DFT results

## ordered TlW₁.₅Mo₀.₅O₆ (C2/m)
r2SCAN+U results
atomic volume: 15.3 A^3/atom

## VMoPd₄ intermetallic (P4/mmm)
DFT-r2SCAN results
atomic volume: 14.8 A^3/atom

## Ca3Zn8 (Immm)
DFT-r2SCAN results
reflectance (λ = 450 nm): 67 %
reflectance (λ = 550 nm): 77 %
reflectance (λ = 633 nm): 80 %
reflectance (λ = 650 nm): 80 %

## CdTe (cadmium telluride) (I4/m)
r2SCAN with spin–orbit coupling results
spin-orbit-induced spin splitting in the valence band: 0.00 meV
α (VB spin splitting): 0.00 eV Å
spin-splitting energy ΔE (CB): 0.00 meV
spin-splitting coefficient α for conduction electrons: 0.00 eV Å

## Ba2CrF6 (P21/c)
DFT-HSE06 results
calculated E_gap: 4.44 eV

## VCr₂ intermetallic (I4/mmm)
DFT-r2SCAN results
magnitude of the Cr quadrupole coupling constant: 0.637 MHz
frequency of the uppermost Cr NQR line: 0.318 MHz

## BeMoF₅ (beryllium molybdenum fluoride) (C2/c)
r2SCAN+U results
E_f: -3.09 eV atom⁻¹

## TaRhSi (tantalum rhodium silicide) (P2₁/m)
DFT-r2SCAN results
average QTAIM atomic volume of Ta: 13.8 Å3
average QTAIM atomic volume of Rh: 16.8 Å3
average QTAIM atomic volume of Si: 13.0 Å3

## MnC2O4·3H2O (Pcca)
r2SCAN+U+rVV10 results
avg. spin mag. moment per Mn (own + induced): 5 Bohr magnetons

## CuCaTeO₅ (C2/c)
r2SCAN+U results
magnitude of the Cu quadrupole coupling constant: 100 MHz
frequency of the uppermost Cu NQR line: 50.3 MHz
V_zz at the Te nucleus: 18.1 ×10²¹ V/m²
Te-site field-gradient asymmetry parameter: 0.42

## Rb3DyHo2O6 (C2/m)
DFT-r2SCAN results
electron DOS effective mass: 1.3 m_e
N_c at 300 K: 3.7e+19 cm⁻³
energy offset of the second conduction band from the first: 0.91 eV
effective mass of holes: 2.3 m_e
hole density-of-states effective mass: 6.7 m_e
effective valence band density of states (300 K): 4.3e+20 cm⁻³

## MgTlTeI (P3m1)
r2SCAN+rVV10 results
mean Bader charge on thallium atoms: 0.54 e
mean Bader charge on magnesium atoms: 1.61 e
mean Bader charge on tellurium atoms: -1.45 e
mean Bader charge on iodine atoms: -0.71 e

## KTlPaBr6 (P-31c)
r2SCAN+rVV10 shifted to the HSE06 gap results
photon energy hν at the 1 per micron onset of direct absorption: 4.61 eV
calculated offset of the absorption onset above the band gap: 1.29 eV
photon energy hν at the 10 per micron onset of direct absorption: 5.54 eV
α_dir(589 nm): 0.00 per μm
η_max of an ideal 0.5 μm thick solar cell (direct transitions only): 0.1 %

## RbBeUS4 (P21/m)
DFT-r2SCAN results
average QTAIM atomic volume of Rb: 28.2 Å3
average QTAIM atomic volume of Be: 1.9 Å3
average QTAIM atomic volume of U: 18.3 Å3
average QTAIM atomic volume of S: 29.2 Å3

## Ba₄GeAt₄ (C2/m)
r2SCAN+rVV10 results
V_zz at the Ge nucleus: 1.64 ×10²¹ V/m²
Ge-site field-gradient asymmetry parameter: 0.07
magnitude of the Ge quadrupole coupling constant: 7.77 MHz
frequency of the uppermost Ge NQR line: 1.29 MHz

## TiNi5Ge (P4/mmm)
DFT-r2SCAN results
unscreened free-electron (Drude) plasma energy: 2.62 eV
lowest principal unscreened plasma frequency: 2.52 eV
position of the lowest plasmon resonance: 14.66 eV
quasi-static Q_LSPR (−ε_1/ε_2) at 633 nm: 0.03
percentage of solar radiation absorbed by an opaque slab: 37 %
T_vis of a 10 nm film: 11 %

## ordered Rb₀.₅K₀.₅Te (P6̄2m)
r2SCAN+rVV10 results
E_f: -0.99 eV atom⁻¹

## BaIn2ThBr8 (Pmmm)
r2SCAN+rVV10 results
average QTAIM atomic volume of Ba: 27.7 Å3
average QTAIM atomic volume of In: 29.6 Å3
average QTAIM atomic volume of Th: 21.5 Å3
average QTAIM atomic volume of Br: 36.8 Å3

## TmAgSn intermetallic (P6₃mc)
DFT-r2SCAN results
reflectance (λ = 450 nm): 48 %
reflectance (λ = 550 nm): 56 %
reflectance (λ = 633 nm): 58 %
reflectance (λ = 650 nm): 57 %

## Cu6OF11 (P1)
DFT-r2SCAN results
nearest-neighbour Cu–O distance: 1.84 Å
nearest-neighbour Cu–F distance: 1.88 Å

## GaFeSbO₆ (C2/c)
r2SCAN+U results
number of electrons in occupied 3d states per Fe atom: 5.6
VBM-referenced center of mass of the occupied Fe 3d partial DOS: -5.83 eV
number of electrons in occupied 4s states per Ga atom: 0.5
VBM-referenced center of mass of the occupied Ga 4s partial DOS: -5.82 eV
number of electrons in occupied 4p states per Ga atom: 0.7
VBM-referenced center of mass of the occupied Ga 4p partial DOS: -3.75 eV

## TaWO₄ (tantalum tungsten oxide) (Cmmm)
r2SCAN+U results
density: 9.88 g/cm³

## ordered Mg₀.₂₅Cd₀.₅Zn₀.₂₅Se (I4̄)
GW (G₀W₀@r2SCAN) results
calculated direct gap E_g^dir: 2.58 eV
quasiparticle residue at the top of the valence band: 0.78
quasiparticle renormalization factor Z at the CBM: 0.81
bandgap calculated with spin–orbit coupling (SOC): 2.47 eV
calculated min. direct gap (incl. SOC): 2.47 eV

## Cd3IO6 (R-3)
DFT-r2SCAN results
V_zz at the Cd nucleus: 9.47 ×10²¹ V/m²
Cd-site field-gradient asymmetry parameter: 0.88

## La₃Ge₄Si₂ (C2/m)
DFT-r2SCAN results
ε_2^inter(0.5 eV): 46
ε_2^inter(0.75 eV): 35
ε_2^inter(1 eV): 37
ε_2^inter(1.25 eV): 37
ε_2^inter(1.5 eV): 32
ε_2^inter(2 eV): 19

## NiIn3 (Pnma)
DFT-r2SCAN results
reflectance (λ = 450 nm): 66 %
reflectance (λ = 550 nm): 65 %
reflectance (λ = 633 nm): 69 %
reflectance (λ = 650 nm): 69 %

## Gd₃AlVS₇ (gadolinium aluminum vanadium sulfide) (P6₃)
DFT-r2SCAN results
electron effective mass in the ab plane: 37 m_e
m_e* along c: 3.6 m_e

## La₂NiPaS₅ (lanthanum nickel protactinium sulfide) (Cmc2₁)
DFT-r2SCAN results
mean Bader charge on lanthanum atoms: 1.85 e
mean Bader charge on nickel atoms: 0.23 e
mean Bader charge on protactinium atoms: 2.07 e
mean Bader charge on sulfur atoms: -1.20 e

## Sc₅Mg₄Au intermetallic (P4/mmm)
DFT-r2SCAN results
magnetic moment per atom: 0.03 μ_B/atom

## Mg5O(OH)8 (P-3m1)
r2SCAN+rVV10 results
electron band mass: 0.47 m_e

## C₇H₄N₄S (P2₁/c)
r2SCAN+rVV10 results
atomic volume: 11.3 A^3/atom

## Ca3Ga2Si3 (Cmcm)
DFT-r2SCAN results
ε_2^inter(3 eV): 15
ε_2^inter(5 eV): 7.1